| Crystal | Space group | Case | Method | Remark | Result |
|---|---|---|---|---|---|
| MnCo2Sn | #225 | -1.5% (001) biaxial strain | DFT-PBEsol | - | min. optical phonon freq. at Γ (imag. as negative) 201.6 cm⁻¹ |
| ordered Sn0.5Ge0.5 | #53 | - | DFT-PBEsol | - | min. optical phonon freq. at Γ (imag. as negative) 33.11 cm⁻¹ |
| ordered In0.75Ga0.25P0.75As0.25 | #38 | ε_biax = +3% in the (001) plane, all other strains zero | DFT-PBEsol | - | min. optical phonon freq. at Γ (imag. as negative) 53.93 cm⁻¹ |
| CaCdOS | P63mc | - | DFT-r2SCAN | - | min. optical phonon freq. at Γ (imag. as negative) 49.13 cm⁻¹; orientationally averaged electronic relative permittivity ε_r,∞ 4.586; mean long-wavelength refractive index 2.141; extraordinary minus ordinary refractive index -0.047 |
| VZn2Al | P4/mmm | - | PET-OMAD-S (machine-learned potential) | - | min. optical phonon freq. at Γ (imag. as negative) 169.2 cm⁻¹ |
| TiAg3S4 | #215 | - | DFT-PBEsol | - | min. optical phonon freq. at Γ (imag. as negative) 44.11 cm⁻¹ |
| Y2Fe2Ga | #71 | - | SevenNet-0 (machine-learned potential) | doubtful: it relaxed to a cell whose proportions differ from the given one's by over 8% | min. optical phonon freq. at Γ (imag. as negative) 112.8 cm⁻¹ |
| stannite-type Cu2ZnGeTe4 | - | +0.75% [100] uniaxial strain | PET-MAD-S 1.6 (machine-learned potential) | - | min. optical phonon freq. at Γ (imag. as negative) 59.63 cm⁻¹ |